Calculated properties

Compound	System	Functional	Remark	Result
aqueous half-reaction [CeO(H2O)6]²⁺ + e⁻ ⇌ [Ce(OH)2(H2O)5]⁺	-	ωB97M-V/C-PCM//B3LYP-D4 with no outer waters and a literature proton hydration energy	the same calculation in ωB97M-V/SMD missed its lab check	standard half-cell reduction potential versus SHE 1.09 V
clean Ru(0001) surface	Si atom (bonded to 3 Ru of the surface) of the adsorbed product of the step SiH2Cl* → SiH2* + Cl* (earlier: SiH2Cl2 dissociates at its bond to Cl), coverage 0.99 × 10¹⁴ cm⁻²	r2SCAN+rVV10	two H had left the Si atom beforehand, which the equation doesn't show; the product may have lower forms	shortest Si–Ru bond length to the surface 2.33 Å; distance from Si to the farthest surface Ru atom bonded to it 2.35 Å; vertical offset Δz from the highest non-H atom of the pre-adsorption surface 1.7 Å
oxygen vacancy (V_O) in amorphous indium gallium oxide with In:Ga = 1:5	structure 7, 180 atoms per cell	HSE06 (relaxed in HSE06) + transition-state theory with r2SCAN prefactors	a learned potential made the glass; not checked against measurements	log10 diffusion coefficient (cm²/s) of the defect with charge +2 at T = 100 °C -19.5; log10 diffusion coefficient (cm²/s) of the defect with charge +2 at T = 200 °C -16.0; log10 diffusion coefficient (cm²/s) of the defect with charge +2 at T = 300 °C -13.7; log10 diffusion coefficient (cm²/s) of the defect with charge +2 at T = 400 °C -12.2
gaseous TiH3	name: titanium trihydride	ωB97M-V//ωB97X-D3(BJ)	-	Ti(3d) character of the attached electron's orbital at the anion's equilibrium geometry 97 %; root-mean-square radius of the excess electron's orbital at the optimized anion geometry 1.1 Å
the gas-phase dissociative ionization e⁻ + MoBr2(CO)4 → MoBr(CO)4⁺ + Br + 2 e⁻	-	r2SCAN-D4//ωB97X-D3(BJ)	not checked against measurements; a ground state's spin is unsure	thermodynamic threshold energy at 0 K 10.52 eV
rock salt GaN with Yb on 8.33% of the cation sites	stress-free, one quasi-random Ga44Yb4N48 cell	HSE06 on r2SCAN+rVV10 geometries	the same calculation in r2SCAN+rVV10 missed its lab check	energy relative to the wurtzite-type (B4) structure 812.6 meV per formula unit
clean (100) surface of TiN	inhibitor layer of methanethiol (bound by MeSH → CH3S* + ½ H2), lateral cell area 1.78 nm², 0.6 molecules per square nanometre	r2SCAN+rVV10	its electronic state is in doubt	mean d_S-Ti at the adsorbate-surface interface 2.64 Å; average Bader partial charge of the largest surface-bound fragment of a molecule -0.61 e; μ_cell(inhibited) − μ_cell(uninhibited), positive for the positive end outward -0.29 e Å
hydrogenated amorphous carbon (a-C:H) with 36% H (modelled as C96H54)	one CH4 molecule, at one cell's bottleneck, centred 1.52 Å from the nearest atom of the undisturbed glass, closest contact H to H 1.38 Å, at the transition state	r2SCAN+rVV10	the glass is a bond-switching model	net charge of the molecule from Bader analysis -0.02 e; maximum bond length in the molecule 1.083 Å; maximum atomic displacement of the glass 0.85 Å; strain energy E_strain of the host glass 0.97 eV
elementary step H2* → 2H* on Ir(111) with an I precoverage of 6.8 × 10¹⁴ atoms/cm²	surface cell area 1.03 nm²	harmonic transition-state theory on rev-vdW-DF2	this method missed its lab check on clean surfaces' barriers; an adsorbed state may be short-lived; getting through the layer probably has a higher barrier; no saddle was found on the path	lg(k_fwd/s⁻¹) at 200 °C 8.3; lg(k_fwd/s⁻¹) at 300 °C 8.7; lg(k_fwd/s⁻¹) at 400 °C 9.0
a Si dangling bond (backed by three C) with N in place of the Si near the interface of SiO2 on the polar faces of 4H-SiC	0.8 Å into the 4H-SiC from interface 1, the Si face, (0001), of 4H-SiC against SiO2	TASK	one site in one model; the same calculation in HSE06 missed its lab check	(+1/0) charge transition level above the VBM of 4H-SiC 0.54 eV; (0/-1) charge transition level above the VBM of 4H-SiC 2.72 eV
low-density non-crystalline InGaZnO4 (mass density 5.53 g/cm³)	O atom (bonded to 2 In and 1 Ga; 2.15 Å from the defect) at interstitial H (charge -1; as a hydroxyl; nearest metals In at 2.5 Å, Ga at 2.5 Å, Ga at 2.6 Å, Zn at 2.6 Å and In at 3.1 Å)	HSE06 on r2SCAN geometries	such values missed their lab check; a learned potential made the glass; metals trap two of the electrons, and in HSE06 such forms are almost never as stable as charge +1; includes a lasting rearrangement of the glass	oxygen-17 quadrupolar coupling C_Q 5.61 MHz
alpha-gallia	tungsten interstitial, growth conditions chosen to minimise the dopant's formation energy, W chemical potential 0 eV referenced to the element	r2SCAN with HSE06 band edges	a lower state may be missing; an unsure finite-size correction; not checked against measurements	E_f(q = +6, EF = E_VBM) -11.82 eV; E_f(q = +5, EF = E_VBM) -9.73 eV; E_f(q = +4, EF = E_VBM) -7.37 eV; E_f(q = +3, EF = E_VBM) -4.24 eV; defect formation enthalpy with the Fermi energy at midgap 1.87 eV
a free-standing (001) film of 2 cation layers cut from polar orthorhombic (Pca21) ZrO2	polar axis c, with 2 × (O replaced by 2 F) on each face per 27 Å² cell, faces named by its polarization as cut	LDA on r2SCAN+rVV10 geometries	not checked against measurements; the film left that phase as it relaxed, and what it became depends on the search; rough, as the bare film leaves this phase	reaction energy relative to the bare film per O replaced by 2 F, consuming HF and releasing H2O (negative if favorable) -2.537 eV
oxygen atom at a regular site near the amorphous HfO2/amorphous InGaZnO4 interface	2.8 Å into the amorphous InGaZnO4 from interface 2, total charge +1, reaction: O-H → H on another O, sought towards the channel's middle	HSE06	one path at one site in one model; not checked against measurements	Ea,fwd 0.52 eV; activation energy of the reverse reaction 0.18 eV; ΔE_rxn 0.33 eV
H-terminated Si(111) (one H per surface Si) after addition of 0.9 HF per nm²	recoil ejection of F from the surface, fluorine at the very top of the slab, attached through 1 F–Si bond, recoiling perpendicularly outward, 0 K, 1.15 nm² cell	r2SCAN	this method missed its lab check on differences between elements' cohesive energies	rigid dissociation energy for loss of neutral F (no atoms relaxed) 5.83 eV
gas-phase negative ion formation via e⁻ + PtCl(CO) → Pt(CO) + Cl⁻	-	ωB97M-V//ωB97X-D3(BJ)	not checked against measurements; includes a large, rough spin-orbit shift	thermodynamic threshold energy at 0 K -0.27 eV
reaction Ni(CH2CHCH2)(Cp)* → Ni(Cp)* + CH2CHCH2* on Al/Ni-terminated NiAl(110)	-	rev-vdW-DF2	this method puts whole depositions too far uphill	reaction energy with each species adsorbed separately -1.36 eV
fluorinated α-Al2O3(0001) with 10.2×10¹⁴ F/cm²	reaction Al(acac)2* + F* + Hacac(g) → Al(acac)3* + HF(g) at a top Al atom (originally bonded to 3 F and 3 O), 1.37 nm² cell of a rebuilt version of the surface	HSE06-D3(BJ)//r2SCAN+rVV10	not checked against measurements; a state may be metastable; crowded by its periodic images; the starting site has a lower form; the surface has many rebuilt forms, and lower ones may exist	reaction energy ΔE for taking up the ligand 0.16 eV
perovskite-phase SrTiO3 with Na occupying 1 of the Sr sites and F occupying 1 of the O sites in 8 formula units	minimum-energy configuration among those sampled, fully optimized, Cm symmetry, a ≤ b ≤ c in pseudocubic notation	r2SCAN+rVV10	not checked against measurements	cell parameter a 3.892 Å; lattice parameter b 3.892 Å; lattice parameter c 3.897 Å; V/Z 59.03 Å^3; average inter-octahedral bond angle at the shared anions 169.9 °; largest deviation of α, β or γ from 90° 0.1 °
amorphous In-Ga-Zn oxide (In:Ga:Zn = 1:1:4)	O atom (of a hydroxyl; neighbours Zn at 2.00 Å (which has 4 O), Zn at 2.03 Å (4 O), Zn at 2.08 Å (6 O); H at 1.002 Å; 1.0 Å from the defect) at interstitial H (charge +1; as a hydroxyl; nearest metals Zn at 2.4 Å, Zn at 2.4 Å, Zn at 2.5 Å, Zn at 2.7 Å and Zn at 2.8 Å)	r2SCAN	such values missed their lab check; a learned potential made the glass	oxygen-17 quadrupolar coupling C_Q -4.52 MHz; EFG tensor asymmetry 0.33
gaseous PtOBr⁺	triplet, cation of: bromooxoplatinum	B2GP-PLYP-D3(BJ)//ωB97X-D3(BJ)	-	electronic energy difference E(quintet) − E(triplet) 0.94 eV
the reaction BH2N(C(CH3)(NCH3))(CH3)* → BHN(C(CH3)(NCH3))(CH3)* + H* on Cu(111)	-	rev-vdW-DF2	not checked against measurements	reaction energy with each species adsorbed separately 0.43 eV
MoF6(g) + 3/4 Si2H6(g) = Mo(s) + 3/2 SiF4(g) + 9/4 H2(g)	-	ωB97M(2) with measured sublimation enthalpies	the same calculation in ωB97M-V missed its lab check	ΔH_rxn(298 K) -8.37 eV
slab model of the orthorhombic Pca21 Hf0.5Zr0.5O2 (011) surface (free-standing, 12 cation layers)	spontaneous polarization along c, Hf and Zr on alternating atomic planes, 1 F⁻ per 37 Å² added at the positive surface with an equal number of O exchanged for F at the negative one	r2SCAN+rVV10	not checked against measurements; the k-mesh can miss a band edge	ionisation energy of the positively polarised face 8.28 eV; ionization energy (IE) at the face with negative polarization charge 6.09 eV; electron affinity E_vac − EC on the side with positive bound polarization charge 4.32 eV; EA of the negatively polarized surface 2.13 eV; theoretical band gap (counting any surface states) 3.96 eV
gaseous pentamethoxotantalum (Ta(OMe)5)	C atom (bonded to 3 H and O; one of 5 alike), isolated molecule	PBEsol ΔSCF on r2SCAN+rVV10 geometries	its lab check passed, but lacked some of these elements	binding energy Eb of the carbon 1s level with respect to the vacuum level on a scale anchored to one measured peak 291.76 eV; C 1s binding energy shift relative to C bonded to 4 H in gas-phase CH4 0.92 eV
net deposition reaction TaCl5 (g) + 9⁄2 SiH3CH3 (g) -> TaSi2 (s) + 5⁄2 SiCl2 (g) + 27⁄4 H2 (g) + 9⁄2 CH3 (g)	-	ωB97M(2) with measured sublimation enthalpies and rev-vdW-DF2's formation energy of the solid	the same calculation in ωB97M-V missed its lab check	ΔH_rxn(298 K) 11.45 eV
SiPh(OMe)3 adsorbed on bare Cu2O(111)	coverage 0.81 per nm², intact	ωB97M-V//r2SCAN+rVV10	not checked against measurements; the surface is metastable, as it has a lower form	E_slab+ads − E_slab − E_ads,free -2.91 eV
the gas-phase dissociation AlH(iPr)⁺ → Al(iPr) + H⁺	-	ωB97M-V//ωB97X-D3(BJ)	not checked against measurements	dissociation energy (T = 0 K) 9.03 eV
gaseous Ag(O2CH)	name: (formato)silver	ωB97M-V without VV10//ωB97X-D3(BJ)	-	μ 4.24 D
clean W(110) surface	reaction SiH(NMe2)3 → Si(NMe2)3* + H* (SiH(NMe2)3 = tris(dimethylamino)silane) at a full inhibitor layer of aniline (bound by aniline → C6H6N* + ½ H2; 2.0 per nm²), less one molecule per cell,, surface cell area 1.48 nm², p = 10 Pa	transition-state theory on rev-vdW-DF2//r2SCAN+rVV10	not checked against measurements; from a constrained structure, not a true saddle; with estimated vibrations	log10 of the net rate per site in s⁻¹ at 150 °C, ignoring competing reactions 4.3; log10 of the net rate per site in s⁻¹ at 250 °C, ignoring competing reactions 4.3; log10 of the net rate per site in s⁻¹ at 350 °C, ignoring competing reactions 4.2
aqueous conversion of [TiO(C2F3O2)(OH)(H2O)3] (distorted octahedral, singlet, ligand bound by 1 carboxyl O) to [Ti(C2F3O2)(OH)3(H2O)2] (octahedral, singlet, ligand bound by 1 carboxyl O)	balanced by liquid water; ligand, in any protonation state: trifluoroacetate	LC-ωPBE-D3(BJ)/SMD//B3LYP-D4 with no outer waters	not checked against measurements	Gibbs energy change under standard-state conditions at 25 °C -6.1 kJ mol⁻¹
wurtzite Al0.67Sc0.33N with P on 4.17% of the anion sites	stress-free, one quasi-random Al32Sc16P2N46 cell	r2SCAN+rVV10	this method missed its lab check	k_t² 14.6 %